Computed values

* Mn5Co2 in R-3m: DFT-r2SCAN mean atomic volume 12.7 Å3/atom
* C15H15Hf in P63/m: r²SCAN+rVV10 mean atomic volume 8.7 Å3/atom
* LaRuPd2Ga4 in R-3m: DFT-r2SCAN mean atomic volume 17.8 Å3/atom
* ZrPdAuZn in F-43m, #216: DFT-r2SCAN mean atomic volume 17.1 Å3/atom
* Fr2NpO3 in Cmc21, #36: r²SCAN+U mean atomic volume 25.2 Å3/atom
* SmZnAsO in P4/nmm, #129: DFT-r2SCAN mean atomic volume 17.9 Å3/atom
* La4Ir3Pd in Pmm2, #25: DFT-r2SCAN mean atomic volume 24.3 Å3/atom
* ZrPd7 in Fm-3m: DFT-r2SCAN mean atomic volume 15.5 Å3/atom
* CaLaAuSe3 in P21/m: r²SCAN+rVV10 mean atomic volume 26.2 Å3/atom
* C16H16ClNO2S2 in Pc, #7: r²SCAN+rVV10 mean atomic volume 9.8 Å3/atom
* Ba2Cu2RuO6 in Cm, #8: r²SCAN+U mean atomic volume 14.2 Å3/atom
* BiGaO3 in Pnma: DFT-r2SCAN mean atomic volume 11.7 Å3/atom
* Li4OsTcO6 in C2, #5: DFT-r2SCAN mean atomic volume 8.9 Å3/atom
* BaAu2GeSe2S2 in C2, #5: r²SCAN+rVV10 mean atomic volume 26.1 Å3/atom
* Au2ZrSn in I4/mmm: DFT-r2SCAN mean atomic volume 19.8 Å3/atom
* FrAsS3 in Immm, #71: r²SCAN+rVV10 mean atomic volume 31.7 Å3/atom
* Y3ScAg2 in P4/mmm, #123: DFT-r2SCAN mean atomic volume 25.9 Å3/atom
* CsNpCuPo3 in Cmcm, #63: r²SCAN+rVV10 mean atomic volume 36.8 Å3/atom
* TiV5W2 in I4/mmm: DFT-r2SCAN mean atomic volume 14.4 Å3/atom
* PbIn2NpBr8 in P2/m, #10: r²SCAN+rVV10 mean atomic volume 37.0 Å3/atom
* C22H30N4O6 in P-1, #2: r²SCAN+rVV10 mean atomic volume 8.5 Å3/atom
* Na8SnSi6O18 in R-3m, #166: DFT-r2SCAN mean atomic volume 12.0 Å3/atom
* SrLa4Y3Se8 in R-3m: r²SCAN+rVV10 mean atomic volume 26.5 Å3/atom
* Ra3Mn2IrO9 in R-3m, #166: r²SCAN+U mean atomic volume 14.4 Å3/atom
* La3Ga2 in P4/mbm, #127: DFT-r2SCAN mean atomic volume 29.9 Å3/atom
* RbPtUTe3 in Cmcm, #63: r²SCAN+rVV10 mean atomic volume 32.0 Å3/atom
* Eu2SeAt2 in R-3m, #166: r²SCAN+rVV10 mean atomic volume 37.9 Å3/atom
* Fe2Zn in I41/amd, #141: DFT-r2SCAN mean atomic volume 12.3 Å3/atom
* Ca2Ni4GaGe3 in P-4m2: DFT-r2SCAN mean atomic volume 16.1 Å3/atom
* C8H16CdCl4N6O2 in P-1, #2: r²SCAN+rVV10 mean atomic volume 11.0 Å3/atom
* Ca2TiRh4As3 in P-4m2, #115: DFT-r2SCAN mean atomic volume 17.7 Å3/atom
* SrLa3Cu2O8 in Amm2, #38: DFT-r2SCAN mean atomic volume 13.3 Å3/atom